Computed values

We ran rev-vdW-DF2 on Si₂H₆* dissociation into SiH₃SiH₂* and H* on the Si-terminated (112) surface of tetragonal WSi₂ with 12.9 preadsorbed O atoms per nm² (in-plane cell area 1.24 nm²) (remark: this method missed its lab check on clean surfaces' barriers; the surface itself rearranges; may include a further rebuilding of the surface; it binds differently on the clean surface) and found that its ETS(covered) − ETS(clean), both relative to the gas phase is 0.82 eV.
When the reaction Si-O + HCl → Si-Cl + H-O of one molecule with one Si-O bond in B-doped silica glass with B/Si = 4/15 (simulated as Si₃₀B₈O₇₂) (lowest-lying among such bonds considered) is calculated with PBE0-D3(BJ) on r²SCAN+rVV10 geometries (remark: the same calculation in r2SCAN+rVV10 missed its lab check on reaction energies; the glass is a bond-switching model), the product-state energy with the free molecule plus empty glass as the zero of energy (negative = more stable) is -0.36 eV.
We ran r2SCAN meta-GGA on F on O's site next to Zn on Al's site in α-Al2O3 (R-3c) (in its lowest form at each charge) (remark: its two charges lie on unlike sites or axes; not checked against measurements) and found that its transition level ε(2-/0) measured from the VBM is 6.71 eV, its d(ET − EV)/dp, 0/-2 level is 19 meV/GPa and its ∂(E_CBM − ε(0/-2))/∂P is 31 meV/GPa.
When the reaction Hf(OiPr)3* + F* + iPrOH(g) → Hf(OiPr)4* + HF(g) at a top Hf atom (originally bonded to 6 F; already out on the surface, 6.3 Å from its lattice site) on F-terminated m-HfO₂(1̄11) (18.3 F nm⁻²) (rebuilt surface structure, A_cell = 1.31 nm²) is calculated with HSE06-D3(BJ)//r²SCAN+rVV10 (remark: not checked against measurements; includes a rearrangement of the surface; the surface has many rebuilt forms, and lower ones may exist; the surface is metastable, as it has a lower form), the reaction energy of the ligand's uptake is 0.07 eV.
When an O atom (of a hydroxyl; neighbours Zn at 1.96 Å (which has 4 O), Zn at 2.00 Å (4 O), Zn at 2.21 Å (5 O); H at 0.976 Å; 0.98 Å from the defect) at interstitial H (charge -1; as a hydroxyl; nearest metals Zn at 2.3 Å, Zn at 2.5 Å, Zn at 2.5 Å, Zn at 2.5 Å and In at 2.8 Å) in amorphous oxide of In and Zn in the atomic ratio 1:5 is calculated with r2SCAN meta-GGA (remark: not checked against measurements; a learned potential made the glass; it may ionize in a larger cell; metals trap two of the electrons, and in HSE06 such forms are almost never as stable as charge +1; includes a lasting rearrangement of the glass; without the cell's charged background, about 0.2 eV higher per unit of positive charge; with the core hole its sign may differ), the initial-state chemical shift of the O 1s binding energy from its mean in the defect-free film is 0.61 eV and the O 1s BE shift (initial state only, same atom, defective minus pristine) is 0.39 eV.
We ran binary-encounter-Bethe (BEB) theory on G0W0 levels//ωB97X-D3(BJ) on gaseous GeMe2(OMe)2 (name: dimethoxydimethylgermane) (remark: not checked against measurements) and found that its electron energy at the ionization cross section maximum is 76 eV.
When the reaction O-H* + Cu(hfac)(vtms) → O-Cu(vtms)* + Hhfac (first ligand exchange; vtms = vinyltrimethylsilane) on hydroxylated monoclinic-phase HfO₂ (1̄11), OH site density 2.3 per nm² terminal plus 2.3 per nm² bridging (A = 1.31 nm² per surface cell) is calculated with RPBE//r²SCAN+rVV10 (remark: not checked against measurements; a bond of the adsorbed molecule has already changed; other bonds change too), the ΔE_ads before reaction (negative if bound) is 1.18 eV.
We ran PBE0-D3(BJ)//ωB97X-D3(BJ) on the gas-phase abstraction by Cl from Rh(N,N'-dimethylacetamidinate)(CO)₂, giving Rh(CH₃NC(CH₃)NCH₂)(CO)₂ + HCl (Me-amd: N,N'-dimethylacetamidinate) (remark: the same calculation in ωB97M-V missed its lab check on transition metals' reaction enthalpies) and found that its enthalpy of reaction at 298 K is -79.3 kJ/mol.
We ran harmonic transition-state theory on r²SCAN+rVV10//rev-vdW-DF2 on the reaction CCN* → CN* + C* on Ni/Si-terminated NiSi(111) (remark: the same calculation in rev-vdW-DF2 missed its lab check on barriers; the surface itself rearranges) and found that its log10 of the reverse rate coefficient in s⁻¹ per surface site at 300 °C, for unit coverages of the reacting species is -1.8.
We ran r²SCAN on HSE06 geometries on the Pd_Sn defect in cassiterite (tin dioxide) (charge -1, spin 1/2, about C2h symmetry, nucleus: Sn with 6 O at 1.99 to 2.08 Å, 3.72 Å from the atom with the most spin, mean of 2 alike) and found that its spin density integrated over the atom's Voronoi cell is 0.003 electrons.
When the reaction Si-O + H2S → Si-SH + H-O of one molecule with one Si-O bond in borophosphosilicate glass (Si₂₈B₆P₄O₇₅, B:P:Si = 3:2:14) (at one 1.66 Å bond selected for a low transition-state energy, attacked Si coordinated by 4 O, leaving O by 1 P and 1 Si, Si–O–P angle 123°) is calculated with r²SCAN+rVV10 (remark: this method missed its lab check on reaction energies; the glass is a bond-switching model; other bonds change too; includes a lasting rearrangement of the glass), the Gibbs free energy of reaction at 25 °C with each gas at 1 bar is 0.71 eV, the Gibbs free energy of reaction at 400 °C with each gas at 1 bar is 1.33 eV and the Gibbs free energy of reaction at 900 °C with each gas at 1 bar is 2.12 eV.
When Hᵢ-S_C in 4H-silicon carbide (lowest formation energy configuration for each q) is calculated with HSE06 hybrid DFT (remark: not checked against measurements), the variation in defect formation energy with Fermi level at the top of the valence band, charge state +1, isotropic volume change of -1.5% is 268 meV, the variation in defect formation energy with Fermi level at the top of the valence band, charge state +1, isotropic volume change of +1.5% is -261 meV, the strain-induced shift in formation energy under -2% in-plane biaxial strain on (001), q = +1, EF = E_VBM is 702 meV, the strain-induced shift in formation energy under +2% in-plane biaxial strain on (001), q = +1, EF = E_VBM is -524 meV, the strain-induced shift in formation energy for the lowest-energy defect orientation, uniaxial stress along [100], -1% strain, q = +1, EF = E_VBM is 186 meV and the strain-induced shift in formation energy for the lowest-energy defect orientation, uniaxial stress along [100], +1% strain, q = +1, EF = E_VBM is -88 meV.
When Br at the fcc Cu Σ5 (310)[001] symmetric tilt GB (substitutional at the most open Cu site, one solute per 0.81 nm²) is calculated with r2SCAN meta-GGA (remark: this method missed its lab check), the segregation energy relative to a substitutional site in bulk Cu (negative = favorable segregation) is -1.22 eV.
When an O atom (neighbours Zn at 1.95 Å (which has 4 O), In at 2.13 Å (5 O), In at 2.16 Å (5 O), In at 2.17 Å (6 O); 2.59 Å from the defect) at an O vacancy (charge 0; the missing O was bonded to 4 In; nearest metals In at 2.0 Å, In at 2.1 Å, In at 2.2 Å, In at 2.6 Å and Ga at 3.5 Å) in amorphous In-Ga-Zn-O (In:Ga:Zn = 3:1:2) (convolved with a 1 eV broadening function, energies calibrated on the observed peak of ZnO) is calculated with r²SCAN with half a core hole (remark: not checked against measurements; a learned potential made the glass; includes a lasting rearrangement of the glass), the oxygen K-edge photoabsorption cross section at peak 1 of 4 is 0.84 Mb, the σ_peak (O K-edge, 2nd of 4 peaks) is 0.73 Mb, the O K-edge NEXAFS cross section at the 3rd of 4 maxima is 0.97 Mb and the oxygen K-edge X-ray absorption cross section at peak 4 of 4 is 0.69 Mb.
We ran HSE06 hybrid DFT on In-site Si with added H close to the a-HfO₂/a-In₂O₃ interface (3.1 Å from interface 1 on the amorphous In₂O₃ side) (remark: one site in one model; includes a wider rearrangement of the stack; its depth differs with its charge; not checked against measurements) and found that its binding energy relative to interstitial H 4.9 Å into amorphous In₂O₃, bound positive, Fermi level at the amorphous In₂O₃ valence band edge is -0.26 eV and its hydrogen binding energy with respect to interstitial H 4.9 Å into amorphous In₂O₃ (positive = bound), Fermi level in the middle of the amorphous In₂O₃ band gap is -0.26 eV.
When the aqueous cleavage of the Si-C bond of SiF₃-CH₂NH₂ (a cluster model of a low-k film, as made or after a plasma) by OH⁻ (extra explicit waters: 3, etchant: 1 M, mechanism: associative, path: alternative to the lowest found) is calculated with ωB97M-V/C-PCM//B3LYP-D4 (remark: this method missed its lab check), the effective activation Gibbs energy at 25 °C (maximum rise above the lowest preceding minimum, reactants included) is 135.4 kJ/mol.
When Ti-site Pd in amorphous Ti₃₅Al₁₅N₅₀ (mean of the per-site values) is calculated with RPBE on r²SCAN geometries (remark: not checked against measurements; a learned potential made the glass; some hops differ from the host atom's; only 1 site gave a value; sites were chosen for an easy hop of the host's atom), the binding energy to a neighboring Ti vacancy (positive = attractive) is -0.21 eV and the Ea(vacancy hop) − Ea(Ti self-hop), from barrier difference minus vacancy binding is 0.07 eV.
When the ligand transfer F* + SiHCl(CH3)2 → Cl* + SiHF(CH3)2, which hands Cl to a top Si atom (originally bonded to 3 N and 1 F) on β-Si₃N₄(0001) slab whose surface carries 6.0 F atoms and 6.0 NH species per nm² (surface area of 1.50 nm² per cell) is calculated with r²SCAN+rVV10, the q_Bader(F, reacting atom) at the TS is -0.94 e and the q_Bader(Cl, reacting atom) at the TS is -0.74 e.
We ran LAK on r²SCAN geometries on an In atom (bonded to 6 O; 2.61 Å from the defect) at interstitial H (charge -1; as a hydroxyl; nearest metals In at 2.6 Å, In at 2.6 Å, In at 2.7 Å, In at 2.7 Å and In at 3.1 Å) in amorphous oxide of In and Ga in the atomic ratio 3:1 (remark: such values missed their lab check, which had only other elements; a learned potential made the glass; metals trap two of the electrons, and in HSE06 such forms are almost never as stable as charge +1; includes a lasting rearrangement of the glass) and found that its ¹¹⁵In quadrupolar coupling constant C_Q is -67 MHz.
We ran HSE06 hybrid DFT on the Bᵢ defect in ZrSiO₄ (zirconium silicate) (I4₁/amd, No. 141) (remark: a lower state may be missing; a further charge may be stable; this method missed its lab check) and found that its upper limit of the stable charge-state range is 3 e and its minimum stable charge state is -3 e.
We ran r²SCAN ΔSCF on r²SCAN+rVV10 geometries on an N atom (in C4H13N2Si; bonded to 2 C and Si, and to Ga of the surface) of reacted SiH(NMe2)3 (split into C4H13N2Si (on Ga and N) and C2H6N (on Ga)) on bare GaN(10-10) (coverage 1.01 per nm²) (remark: its lab check passed, but had no case like this; other products may be lower) and found that its N 1s BE (vs. E_vac of the adsorbate-free surface, one-point calibration to experiment) is 404.58 eV, its N 1s core-level shift with respect to the substrate line is 2.79 eV, its N 1s BE shift from the substrate line (initial-state part only) is 1.79 eV and its final-state contribution to the N 1s core-level shift relative to the substrate peak is 1.00 eV.
When the reaction Ti(N(CH3)2)2Cl2* → Ti(N(CH3)2)2Cl* + Cl* on Al-terminated γ-TiAl(110) precovered with 5.8 C2H5 per nm² (in-plane cell area 1.37 nm²) is calculated with harmonic transition-state theory on optB88-vdW//rev-vdW-DF2 (remark: the same calculation in rev-vdW-DF2 missed its lab check on clean surfaces' barriers; the surface itself rearranges; the barrier may be too high, as the path starts above the reactants' lowest state; the program warned about an electronic state; the layer rearranges into a higher form than its reference, and a lower one may exist; may include a further rebuilding of the surface; may be too fast, as any rise to the separated fragments isn't counted), the log10 kf(200 °C) in s⁻¹ is -2.5, the log10 kf(300 °C) in s⁻¹ is -0.1 and the log10 kf(400 °C) in s⁻¹ is 1.5.
When an ordered monolayer of the thiol C11H25NS (R-SH → RS* + ½ H2, R = 11-aminoundecyl) on bare Pt(111) substrate (grafting density 4.28 molecules/nm², 2 per simulation cell) is calculated with r²SCAN+rVV10 on rev-vdW-DF2 geometries (remark: this kind of calculation missed its lab check; such changes were mostly too negative), the change in work function after coating (Δφ) is -2.49 eV.
When interstitial helium (Heᵢ) diffusion in IrSi (iridium monosilicide) (Pnma, No. 62) (He replacing Si by kick-out, maximum-energy transition state for migration along [010], coordination of He: 4 Si + 6 Ir, host Si shifted off lattice sites) is calculated with r2SCAN meta-GGA, the q_Bader(He) is -0.11 e and the He Bader volume is 4.3 Å^3.
When the surface reaction SiH₃Cl_ad → SiH₃_ad + Cl_ad on Si-terminated Mo₃Si(110) in the presence of 7.4 coadsorbed Br per nm² (in-plane cell area 1.35 nm²) is calculated with harmonic transition-state theory on r²SCAN+rVV10//rev-vdW-DF2 (remark: the same calculation in rev-vdW-DF2 missed its lab check on clean surfaces' barriers; the layer rearranges into a higher form than its reference, and a lower one may exist), the log10 kf(200 °C) in s⁻¹ is -2.9, the log10 kf(300 °C) in s⁻¹ is -0.6, the log10 kf(400 °C) in s⁻¹ is 1.0 and the log10 of the reactive uptake coefficient at 300 °C, excluding site blocking by the layer is -13.3.
We ran rev-vdW-DF2 on the reaction Ru(CH2CHCHCH2)(PhEt)* + O* → Ru(CH2CHCCH2)(PhEt)* + OH* on Ru(10-15) precovered with 5.9 O per nm² (1.69 nm² cell, PhEt: ethylbenzene) (remark: this method missed its lab check on clean surfaces' barriers; the layer rearranges into a higher form than its reference, and a lower one may exist; the search may have missed a lower arrangement of the layer; the clean surface's cell may differ in width) and found that its ETS(covered) − ETS(clean), both relative to the gas phase is 1.96 eV.
We ran r2SCAN meta-GGA on BeTe (beryllium telluride) (F4̄3m, No. 216) (under uniaxial tension along [100], all other stress components relaxed) (remark: not checked against measurements; approximate; only a few wavevectors were tested) and found that its ideal strength (true stress, limited by phonon instability) is 20.7 GPa and its relative elongation ΔL/L0 at the first loss of stability is 27.9 %.
We ran r²SCAN+rVV10 on the reaction Zn-O-H* + InMe3 → Zn-O-InMe2* + CH4 (next cycle's ligand exchange; following O-H* + ZnMe2 → O-ZnMe* + CH4 and then O-ZnMe* + H2O → O-Zn(OH)* + CH4; the grafted Zn is bonded to one O and one OH of the surface) on α-cristobalite SiO2(101) with 4.9 single silanols per nm² (1.63 nm² cell) (remark: other bonds change too) and found that its change in zero-point energy from isolated reactants to isolated products is 0.06 eV.
We ran r2SCAN meta-GGA on Zn_Ga-Be_Ga in monoclinic gallium(III) oxide (lowest formation energy configuration for each q) (remark: not checked against measurements) and found that its relaxation volume ΔV_rel of the 0 charge state is 0.4 Å^3, its slope of the defect formation energy versus biaxial strain in the (001) plane (tensile positive) for charge state 0 is -33 meV/% and its strain derivative of the defect formation energy under uniaxial tension along [100], charge state 0 is -20 meV/%.
Experiment gives W (bcc, Im-3m) a work function of 4.55 eV. We ran RPBE on rescaled PBEsol geometries on a (734) slab of W (tungsten) (Im3̄m, No. 229) (miscut from (211), without reconstruction) (remark: not checked against measurements) and found that its work function φ is 4.21 eV.
When Ta_Zr-La_Zr in monoclinic zirconium dioxide (charge -1, spin 1/2, about C1 symmetry, nucleus: Zr with 7 O at 2.05 to 2.27 Å, 3.41 Å from the atom with the most spin) is calculated with PBEsol on HSE06 geometries, the spin density integrated over the atom's Voronoi cell is 0.019 electrons.
We ran HSE06-D3(BJ)//r²SCAN+rVV10 on the etch step (*Ge)(*GeF)GeF2 + H2O(g) → (*Ge)GeF2(OH) + *GeHF (H2O breaking the Ge-Ge chain bond; once the site has reacted with 1 F2) on Ge(110) with a monolayer of F (one on each outermost Ge atom) (simulation cell of 1.36 nm²) (remark: r2SCAN+rVV10 missed its lab check on barriers) and found that its activation energy from the adsorbed state is 1.14 eV, its transition-state energy relative to the separated reactants is 0.52 eV and its Ea (reverse) is 0.83 eV.